| Compound | Symmetry | Case | Method | Remark | Sb–O interatomic distance (3 closest O neighbours) [Å] | Sb–O bond-stretching stiffness for each of the 3 O atoms closest to Sb [eV/Å²] | d(Sb–O) for the 4th nearest O atom [Å] | Sb–O stretching force constant for the 4th nearest O atom [eV/Å²] | d(Sb–O) for the 5th nearest O atom [Å] | Sb–O stretching force constant for the 5th nearest O atom [eV/Å²] |
|---|---|---|---|---|---|---|---|---|---|---|
| wurtzite BeO | P63mc | Sb on Be's site, charge +3 | DFT-r2SCAN | its structure depends on the supercell's size | 1.87 | 27.5 | 1.93 | 19.2 | 2.09 | 4.9 |